Crystal & Space group & Case & Theory & Result \\
\hline
Mg$_{2}$CdZn$_{3}$O$_{6}$ & Cm & -1.5% uniaxial strain parallel to [001] & r2SCAN & d$_{max}$ from Cd to its first coordination shell 2.173 Å; average transverse strain 0.561 % \\
RbYCdN$_{2}$ & P222 & (100) biaxial strain, ε = -2.4% & PBEsol & d$_{max}$ from Cd to its first coordination shell 2.358 Å; (100) out-of-plane strain 0.375 % \\
CdSnSi$_{2}$O$_{6}$ & C2/c & (001) biaxial strain, ε = +1.2% & r2SCAN & d$_{max}$ from Cd to its first coordination shell 2.467 Å; (001) out-of-plane strain -0.666 % \\
CdMnS$_{2}$ & Cm & +0.8% uniaxial strain parallel to [100] & PBEsol & d$_{max}$ from Cd to its first coordination shell 2.541 Å; average transverse strain -0.299 % \\
Cd$_{6}$S$_{3}$Se$_{2}$Te & Cm & +0.5% uniaxial strain parallel to [100] & LDA & d$_{max}$ from Cd to its first coordination shell 2.754 Å; average transverse strain -0.185 % \\
Cd$_{3}$ZnTe$_{2}$Se$_{2}$ & Amm2 & -1.2% uniaxial strain parallel to [001] & r2SCAN & d$_{max}$ from Cd to its first coordination shell 2.808 Å; average transverse strain 0.480 % \\
Cd3ZnS4 & Pm & +0.5% biaxial strain in the (001) plane & PBEsol & d$_{max}$ from Cd to its first coordination shell 2.551 Å; (001) out-of-plane strain -0.424 % \\
CdMg$_{5}$Te$_{6}$ & C2 & +2% uniaxial strain parallel to [010] & LDA & d$_{max}$ from Cd to its first coordination shell 2.801 Å; average transverse strain -0.510 % \\
PbCd$_{5}$S$_{2}$Se$_{4}$ & Cm & +0.75% uniaxial strain parallel to [010] & r2SCAN & d$_{max}$ from Cd to its first coordination shell 2.706 Å; average transverse strain -0.217 % \\
CdZn$_{3}$S$_{2}$Te$_{2}$ & Cmm2 & (010) biaxial strain, ε = +1% & r2SCAN & d$_{max}$ from Cd to its first coordination shell 2.766 Å; (010) out-of-plane strain -0.708 % \\
Cd5S3Se2 & Cm & +3% biaxial strain in the (001) plane & PBE & d$_{max}$ from Cd to its first coordination shell 2.714 Å; (001) out-of-plane strain -3.667 % \\
Mg$_{2}$NiCd$_{2}$Zn & F222 & +2% uniaxial strain parallel to [100] & r2SCAN & d$_{max}$ from Cd to its first coordination shell 3.552 Å; average transverse strain -0.608 % \\
Hg$_{3}$Cd$_{3}$STe$_{5}$ & Pmmm & P = 1.5 GPa & r2SCAN & d$_{max}$ from Cd to its first coordination shell 3.102 Å; volume change -2.490 % \\
CdSbSnBr & Pmmn & +1.5% uniaxial strain parallel to [010] & PBEsol & d$_{max}$ from Cd to its first coordination shell 2.997 Å; average transverse strain -0.566 % \\
Pt3Cd3In2 & Pmm2 & - & PBE & d$_{max}$ from Cd to its first coordination shell 3.237 Å \\
Li2CdSiO4 & C2221 & +1.5% uniaxial strain along [001] & PBE & d$_{max}$ from Cd to its first coordination shell 2.236 Å; average transverse strain -0.509 % \\
Cd$_{2}$Zn$_{6}$SeS$_{5}$Te$_{2}$ & Cmm2 & - & PBE & d$_{max}$ from Cd to its first coordination shell 2.643 Å \\
CdSn$_{3}$O$_{4}$ & Pmm2 & P = 3 GPa & r2SCAN+D3(BJ) & d$_{max}$ from Cd to its first coordination shell 2.329 Å; volume change -5.835 % \\
Ba$_{3}$Cd$_{2}$As$_{4}$ & C2/m & -2.4% uniaxial strain parallel to [010] & PBE & d$_{max}$ from Cd to its first coordination shell 2.874 Å; average transverse strain 0.722 % \\
Ni$_{4}$Cd$_{3}$Ge$_{3}$ & P2/m & P = 10 GPa & PBEsol & d$_{max}$ from Cd to its first coordination shell 3.047 Å; volume change -6.696 % \\
Mg$_{3}$Cd$_{4}$SeTe$_{6}$ & Cm & (001) biaxial strain, ε = -2% & PBEsol & d$_{max}$ from Cd to its first coordination shell 2.796 Å; (001) out-of-plane strain 2.404 % \\
ordered Mg$_{0.2}$Cd$_{0.8}$Te & Imm2 & (010) biaxial strain, ε = +1.2% & PBE & d$_{max}$ from Cd to its first coordination shell 2.886 Å; (010) out-of-plane strain -1.015 % \\
CoCdB2 & Amm2 & - & PBEsol & d$_{max}$ from Cd to its first coordination shell 2.998 Å \\
MgCdZn$_{2}$O$_{4}$ & Amm2 & +0.8% uniaxial strain parallel to [010] & PBEsol & d$_{max}$ from Cd to its first coordination shell 2.224 Å; average transverse strain -0.235 % \\
H$_{2}$CdGeO$_{4}$ & Pm & - & PBEsol & d$_{max}$ from Cd to its first coordination shell 2.797 Å \\
CdHgPBr & Pmm2 & at 6 GPa & PBEsol & d$_{max}$ from Cd to its first coordination shell 2.679 Å; volume change -12.52 % \\
CdZnSn4O10 & Amm2 & -1% biaxial strain in the (010) plane & r2SCAN & d$_{max}$ from Cd to its first coordination shell 2.438 Å; (010) out-of-plane strain 0.997 % \\
ZnCdSSe & Pm & -1% uniaxial strain parallel to [010] & r2SCAN & d$_{max}$ from Cd to its first coordination shell 2.636 Å; average transverse strain 0.312 % \\
Mg2Cd3STe4 & Cm & -1.6% uniaxial strain along [010] & PBE & d$_{max}$ from Cd to its first coordination shell 2.867 Å; average transverse strain 0.540 % \\
CdHg$_{2}$Te$_{3}$ & C2 & +0.75% uniaxial strain parallel to [100] & PBEsol & d$_{max}$ from Cd to its first coordination shell 2.917 Å; average transverse strain -0.222 % \\
Cd$_{2}$B$_{2}$O$_{5}$ & P$\bar{1}$ & (010) biaxial strain, ε = +1.5% & PBE & d$_{max}$ from Cd to its first coordination shell 2.628 Å; (010) out-of-plane strain -1.664 % \\
Mg$_{2}$CdPb & Pmm2 & (100) biaxial strain, ε = -1% & PBE & d$_{max}$ from Cd to its first coordination shell 3.422 Å; (100) out-of-plane strain 0.840 % \\